First-principles data

the elementary step PtO(acac)* → PtO* + acac* over the Pt(111) slab (acac: acetylacetonate) was studied in rev-vdW-DF2, where its breaking Pt-O bond distance at the TS equals 2.09 Å, its TS imaginary mode frequency with a frozen slab (absolute value) equals 212 cm-1, its net charge on the adsorbate at the saddle point (Bader partitioning) equals -0.03 e and its ZPE difference between transition state and initial state equals -0.05 eV.